{"compound": "C", "system": "sheet, -1.5% uniaxial strain along a shortest lattice vector", "method": "LDA", "remark": "without LO-TO splitting", "highest phonon wavenumber at q = 0 (without LO–TO splitting) [cm-1]": 1641}
{"compound": "ZrSi4C5", "space_group": "I-4", "method": "GFN1-xTB (tight binding)", "atomic volume [Å³ per atom]": 12.1}
{"compound": "GaAlP2", "space_group": "P3m1", "system": "under uniaxial strain of -0.5% in the [0001] direction", "method": "PBE+D3(BJ)", "atomic volume [Å³ per atom]": 20.2}
{"compound": "MoSeTe", "space_group": "P-6m2", "system": "P-6m2 atomic arrangement with 7% mixed pairs", "method": "PET-OMat-S+D3(BJ) (machine-learned potential)", "E_rel (reference: P-6m2 ordering, 0% unlike pairs) [meV/atom]": -1.676}
{"compound": "HfCrN", "space_group": "Cmmm", "system": "shear strain of +1.12% between the [100] and [001] directions", "method": "PBEsol", "DOS near EF (about ±0.2 eV) [states/eV per atom]": 0.787, "spin polarization P close to the Fermi level [%]": 11.89, "maximum site-projected spin moment [μB]": 0.815}
{"compound": "Cd4SSeTe2", "space_group": "Pm", "method": "r2SCAN+rVV10", "E_f [eV/atom]": -0.52}
{"compound": "Pt3GeSe4", "system": "two-dimensional (2D) nanosheet", "method": "HSEsol", "remark": "doubtful", "ionisation energy [eV]": 6.17}
{"compound": "KTlBr2", "space_group": "P-3m1", "method": "r²SCAN", "theoretical VBM–CBM gap [eV]": 3.71}
{"compound": "LaBi2RuO6", "space_group": "R3", "method": "PBEsol", "remark": "doubtful: it includes the strain energy of another functional's geometry", "E_f [eV/atom]": -1.45}
{"compound": "A-lanthanum sesquioxide", "method": "GW (G₀W₀@PBE)", "theoretical direct gap Eg,dir [eV]": 5.905, "measured": "La2O3 (C-form, Ia-3): optical gap = 5.6 eV (film, onset of strong absorption, UV absorption edge)"}
{"compound": "WMo5N6", "space_group": "C2/m", "method": "PET-MAD-S 1.6 (machine-learned potential)", "remark": "without LO-TO splitting", "highest phonon wavenumber at q = 0 (without LO–TO splitting) [cm-1]": 574}
{"compound": "Ni6CSn2", "space_group": "P-62m", "method": "LDA", "N(EF) [states/eV per atom]": 0.303}